1. lead hafnium zirconium oxide Pb2HfZrO6 [P4/mmm]: LDA (remark: doubtful) effective mass of electrons 0.26 mₑ
2. calcium titanium tin oxide Ca2TiSnO6 [Pmm2]: GGA-PBE effective mass of electrons 1.81 mₑ
3. Ba2ZrTiO6 [P4/mmm], +3% biaxial strain in the (110) plane: GGA-PBE effective mass of electrons 0.70 mₑ
4. In2SeS [R3m]: LDA effective mass of electrons 0.08 mₑ
5. lead(II) tellurite (PbTeO3) [P2_1/m], under uniaxial strain of +1% in the [010] direction: GGA-PBEsol (remark: doubtful) effective mass of electrons 0.91 mₑ
6. Zn6SSe5 [Cm]: vdW-DF-cx+U effective mass of electrons 0.11 mₑ
7. aluminium nitride (AlN) [P6_3/mmc]: LDA (VWN) effective mass of electrons 0.30 mₑ
8. ZrPtSSe3, nanosheet: GLLB-SC effective mass of electrons 0.52 mₑ
9. SnGe4Si7 [Cm], +2.25% strain along [010], no Poisson relaxation: mBJ effective mass of electrons 0.33 mₑ
10. MgIn2HfO6 [P-3m1]: optB88-vdW effective mass of electrons 0.31 mₑ
11. PtP2SnSe6 [C2], under uniaxial strain of +1% in the [001] direction: r²SCAN+rVV10 effective mass of electrons 0.55 mₑ
12. cubic CsPbBr3 [Pm-3m], -1.6% uniaxial strain along [111]: PW91 (remark: doubtful: the result may have an error that comes from the set-up or the analysis) effective mass of electrons 0.23 mₑ